DFT results

| Crystal | Symmetry | System | Theory | Remark | Result |
|---|---|---|---|---|---|
| hexagonal AsAuLa | P63/mmc | tin on the arsenic site, sublattice concentration 1/8 | DFT (LDA) | doubtful: it includes the strain energy of another functional's geometry | substitution energy 0.62 eV |
| tetragonal Ba2MgSr | P4/mmm | lead on the magnesium site, sublattice concentration 1/8 | DFT-PBEsol | - | density of states within about 0.4 eV of the Fermi level 1.267 states/eV per atom |